Computed values

compound, system, theory, remark, result
gaseous MoOCl, name: chlorooxomolybdenum, ωB97X-D3(BJ), -, Hirshfeld charge on the Mo atom 0.60 e; Hirshfeld charge on the O atom -0.34 e; Hirshfeld charge on the Cl atom -0.26 e; Hirshfeld spin population on the Mo atom 2.92; Hirshfeld spin population on the O atom 0.01; Hirshfeld spin population on the Cl atom 0.07
gaseous MoF5(NHMe)⁺, "doublet, cation of: pentafluoro(methylamido)molybdenum", ωB97X-D3(BJ), the ion is at best metastable, Hirshfeld charge on the Mo atom 1.22 e; least positive Hirshfeld charge on one F atom -0.13 e; most positive Hirshfeld charge on one F atom -0.10 e; Hirshfeld charge on the methylamido ligand 0.40 e; Hirshfeld spin population on the Mo atom 0.01; lowest Hirshfeld spin population on one F atom -0.01
gaseous Mo(acac)2⁺, "quartet, cation of: bis(acetylacetonato)molybdenum", ωB97X-D3(BJ), -, Hirshfeld charge on the Mo atom 0.81 e; Hirshfeld charge on each acetylacetonato ligand 0.10 e; Hirshfeld spin population on the Mo atom 2.58; Hirshfeld spin population on each acetylacetonato ligand 0.21
gaseous Mo(C4H6)(CO)4, name: (butadiene)tetracarbonylmolybdenum, ωB97X-D3(BJ), -, Hirshfeld charge on the Mo atom 0.26 e; Hirshfeld charge on the butadiene ligand -0.02 e; least positive Hirshfeld charge on one carbonyl ligand -0.08 e; most positive Hirshfeld charge on one carbonyl ligand -0.01 e
gaseous MoBr2(CO)3, name: dibromotricarbonylmolybdenum, ωB97X-D3(BJ), a ground state's spin is unsure, Hirshfeld charge on the Mo atom 0.41 e; least positive Hirshfeld charge on one Br atom -0.20 e; most positive Hirshfeld charge on one Br atom -0.17 e; least positive Hirshfeld charge on one carbonyl ligand -0.02 e; most positive Hirshfeld charge on one carbonyl ligand -0.01 e
gaseous MoH6, name: molybdenum hexahydride, ωB97X-D3(BJ), -, Hirshfeld charge on the Mo atom 0.52 e; least positive Hirshfeld charge on one H atom -0.11 e; most positive Hirshfeld charge on one H atom -0.06 e
gaseous Mo(CO)(N2)⁻, "quartet, anion of: carbonyl(dinitrogen)molybdenum", ωB97X-D3(BJ), a ground state's spin is unsure, Hirshfeld charge on the Mo atom -0.06 e; Hirshfeld charge on the carbonyl ligand -0.50 e; Hirshfeld charge on the dinitrogen ligand -0.44 e; Hirshfeld spin population on the Mo atom 3.31; Hirshfeld spin population on the carbonyl ligand 0.13; Hirshfeld spin population on the dinitrogen ligand -0.44
gaseous MoF4(NH2), name: amidotetrafluoromolybdenum, ωB97X-D3(BJ), -, Hirshfeld charge on the Mo atom 0.99 e; least positive Hirshfeld charge on one F atom -0.28 e; most positive Hirshfeld charge on one F atom -0.22 e; Hirshfeld charge on the amido ligand 0.01 e; Hirshfeld spin population on the Mo atom 0.80; lowest Hirshfeld spin population on one F atom 0.01
gaseous Mo(CF3)Cl5⁺, "doublet, rearranged, cation of: pentachloro(trifluoromethyl)molybdenum", ωB97X-D3(BJ), -, Hirshfeld charge on the Mo atom 0.70 e; least positive Hirshfeld charge on one Cl atom 0.00 e; most positive Hirshfeld charge on one Cl atom 0.06 e; Hirshfeld spin population on the Mo atom 0.76; lowest Hirshfeld spin population on one Cl atom 0.00; highest Hirshfeld spin population on one Cl atom 0.10
gaseous MoCl3(NEt2)⁻, "quartet, anion of: trichloro(diethylamido)molybdenum", ωB97X-D3(BJ), -, Hirshfeld charge on the Mo atom 0.46 e; least positive Hirshfeld charge on one Cl atom -0.40 e; most positive Hirshfeld charge on one Cl atom -0.38 e; Hirshfeld charge on the diethylamido ligand -0.29 e; Hirshfeld spin population on the Mo atom 2.52; lowest Hirshfeld spin population on one Cl atom 0.11
gaseous MoO2Cl⁻, "triplet, anion of: chlorodioxomolybdenum", ωB97X-D3(BJ), a ground state's spin is unsure, Hirshfeld charge on the Mo atom 0.48 e; Hirshfeld charge on each O atom -0.53 e; Hirshfeld charge on the Cl atom -0.43 e; Hirshfeld spin population on the Mo atom 1.80; Hirshfeld spin population on each O atom 0.05; Hirshfeld spin population on the Cl atom 0.10
gaseous MoO2MeCl, name: chloro(methyl)dioxomolybdenum, ωB97X-D3(BJ), -, Hirshfeld charge on the Mo atom 0.90 e; Hirshfeld charge on each O atom -0.32 e; Hirshfeld charge on the methyl ligand -0.08 e; Hirshfeld charge on the Cl atom -0.17 e
gaseous Mo(PF3)2⁻, "doublet, anion of: bis(trifluorophosphine)molybdenum", ωB97X-D3(BJ), -, Hirshfeld charge on the Mo atom -0.12 e; Hirshfeld charge on each trifluorophosphine ligand -0.44 e; Hirshfeld spin population on the Mo atom 1.01; Hirshfeld spin population on each trifluorophosphine ligand 0.00
gaseous MoEtCl, name: chloro(ethyl)molybdenum, ωB97X-D3(BJ), -, Hirshfeld charge on the Mo atom 0.41 e; Hirshfeld charge on the ethyl ligand -0.10 e; Hirshfeld charge on the Cl atom -0.32 e; Hirshfeld spin population on the Mo atom 3.69; Hirshfeld spin population on the ethyl ligand 0.19; Hirshfeld spin population on the Cl atom 0.12
gaseous Mo(CO)3⁻, "doublet, anion of: tricarbonylmolybdenum", ωB97X-D3(BJ), -, Hirshfeld charge on the Mo atom -0.11 e; Hirshfeld charge on each carbonyl ligand -0.30 e; Hirshfeld spin population on the Mo atom 0.94; Hirshfeld spin population on each carbonyl ligand 0.02
gaseous MoCl(NMe2), name: chloro(dimethylamido)molybdenum, ωB97X-D3(BJ), -, Hirshfeld charge on the Mo atom 0.43 e; Hirshfeld charge on the Cl atom -0.33 e; Hirshfeld charge on the dimethylamido ligand -0.11 e; Hirshfeld spin population on the Mo atom 3.77; Hirshfeld spin population on the Cl atom 0.12; Hirshfeld spin population on the dimethylamido ligand 0.11
gaseous Mo(dmae)2, name: bis(2-dimethylaminoethoxo)molybdenum, ωB97X-D3(BJ), a ground state's spin is unsure, Hirshfeld charge on the Mo atom 0.37 e; Hirshfeld charge on each 2-dimethylaminoethoxo ligand -0.19 e; Hirshfeld spin population on the Mo atom 3.46; Hirshfeld spin population on each 2-dimethylaminoethoxo ligand 0.27
gaseous Mo(CO)5(PF3), name: pentacarbonyl(trifluorophosphine)molybdenum, ωB97X-D3(BJ), -, Hirshfeld charge on the Mo atom 0.13 e; Hirshfeld charge on each carbonyl ligand -0.03 e; Hirshfeld charge on the trifluorophosphine ligand 0.00 e
gaseous MoCpH2⁺, "triplet, rearranged, cation of: (cyclopentadienyl)dihydridomolybdenum", ωB97X-D3(BJ), -, Hirshfeld charge on the Mo atom 0.67 e; Hirshfeld spin population on the Mo atom 1.83
gaseous MoCp(CO)3⁻, "singlet, anion of: tricarbonyl(cyclopentadienyl)molybdenum", ωB97X-D3(BJ), -, Hirshfeld charge on the Mo atom 0.25 e; Hirshfeld charge on the cyclopentadienyl ligand -0.34 e; Hirshfeld charge on each carbonyl ligand -0.30 e
gaseous Mo(NMe2)4⁻, "doublet, anion of: tetrakis(dimethylamido)molybdenum", ωB97X-D3(BJ), the ion is at best metastable, Hirshfeld charge on the Mo atom 0.57 e; Hirshfeld charge on each dimethylamido ligand -0.39 e; Hirshfeld spin population on the Mo atom 0.72; Hirshfeld spin population on each dimethylamido ligand 0.07
gaseous MoBr2(CO), name: dibromo(carbonyl)molybdenum, ωB97X-D3(BJ), -, Hirshfeld charge on the Mo atom 0.47 e; Hirshfeld charge on each Br atom -0.26 e; Hirshfeld charge on the carbonyl ligand 0.06 e; Hirshfeld spin population on the Mo atom 3.24; Hirshfeld spin population on each Br atom 0.18; Hirshfeld spin population on the carbonyl ligand 0.40
gaseous MoCp2Br, name: bromobis(cyclopentadienyl)molybdenum, ωB97X-D3(BJ), -, Hirshfeld charge on the Mo atom 0.39 e; Hirshfeld charge on each cyclopentadienyl ligand -0.03 e; Hirshfeld charge on the Br atom -0.32 e; Hirshfeld spin population on the Mo atom 0.76; Hirshfeld spin population on each cyclopentadienyl ligand 0.07; Hirshfeld spin population on the Br atom 0.09
gaseous MoO2Cl2⁻, "doublet, anion of: dichlorodioxomolybdenum", ωB97X-D3(BJ), -, Hirshfeld charge on the Mo atom 0.64 e; Hirshfeld charge on each O atom -0.46 e; Hirshfeld charge on each Cl atom -0.37 e; Hirshfeld spin population on the Mo atom 0.79; Hirshfeld spin population on each O atom 0.03; Hirshfeld spin population on each Cl atom 0.07
gaseous MoCl5(OH)⁻, "doublet, anion of: pentachloro(hydroxo)molybdenum", ωB97X-D3(BJ), -, Hirshfeld charge on the Mo atom 0.65 e; least positive Hirshfeld charge on one Cl atom -0.38 e; most positive Hirshfeld charge on one Cl atom -0.24 e; Hirshfeld charge on the hydroxo ligand -0.13 e; Hirshfeld spin population on the Mo atom 0.82; lowest Hirshfeld spin population on one Cl atom -0.01
gaseous MoO(acac)2⁺, "doublet, cation of: bis(acetylacetonato)oxomolybdenum", ωB97X-D3(BJ), -, Hirshfeld charge on the Mo atom 0.95 e; Hirshfeld charge on the lone O on the central Mo -0.26 e; Hirshfeld charge on each acetylacetonato ligand 0.15 e; Hirshfeld spin population on the Mo atom 0.85; Hirshfeld spin population on the lone O on the central Mo -0.04; Hirshfeld spin population on each acetylacetonato ligand 0.09
gaseous MoCl2Br2⁻, "quartet, anion of: dibromodichloromolybdenum", ωB97X-D3(BJ), -, Hirshfeld charge on the Mo atom 0.40 e; Hirshfeld charge on each Cl atom -0.32 e; Hirshfeld charge on each Br atom -0.39 e; Hirshfeld spin population on the Mo atom 2.47; Hirshfeld spin population on each Cl atom 0.12; Hirshfeld spin population on each Br atom 0.14
gaseous MoCl5(OMe2)⁻, "triplet, anion of: pentachloro(dimethyl ether)molybdenum", ωB97X-D3(BJ), -, Hirshfeld charge on the Mo atom 0.53 e; least positive Hirshfeld charge on one Cl atom -0.36 e; most positive Hirshfeld charge on one Cl atom -0.24 e; Hirshfeld charge on the dimethyl ether ligand 0.04 e; Hirshfeld spin population on the Mo atom 1.64; lowest Hirshfeld spin population on one Cl atom 0.04
gaseous MoF5Cl⁻, "doublet, anion of: chloropentafluoromolybdenum", ωB97X-D3(BJ), -, Hirshfeld charge on the Mo atom 0.84 e; least positive Hirshfeld charge on one F atom -0.32 e; most positive Hirshfeld charge on one F atom -0.26 e; Hirshfeld charge on the Cl atom -0.36 e; Hirshfeld spin population on the Mo atom 0.79; lowest Hirshfeld spin population on one F atom -0.01
gaseous MoCl4(OMe), name: tetrachloro(methoxo)molybdenum, ωB97X-D3(BJ), -, Hirshfeld charge on the Mo atom 0.73 e; least positive Hirshfeld charge on one Cl atom -0.22 e; most positive Hirshfeld charge on one Cl atom -0.15 e; Hirshfeld charge on the methoxo ligand 0.02 e; Hirshfeld spin population on the Mo atom 0.79; lowest Hirshfeld spin population on one Cl atom 0.05
gaseous Mo(NtBu)2(OH)⁺, "singlet, cation of: bis(tert-butylimido)(hydroxo)molybdenum", ωB97X-D3(BJ), -, Hirshfeld charge on the Mo atom 1.03 e; Hirshfeld charge on each tert-butylimido ligand 0.04 e; Hirshfeld charge on the hydroxo ligand -0.11 e
gaseous Mo(NtBu)Br2⁻, "quartet, anion of: dibromo(tert-butylimido)molybdenum", ωB97X-D3(BJ), a ground state's spin is unsure, Hirshfeld charge on the Mo atom 0.32 e; Hirshfeld charge on the tert-butylimido ligand -0.45 e; Hirshfeld charge on each Br atom -0.44 e; Hirshfeld spin population on the Mo atom 2.71; Hirshfeld spin population on the tert-butylimido ligand 0.05; Hirshfeld spin population on each Br atom 0.12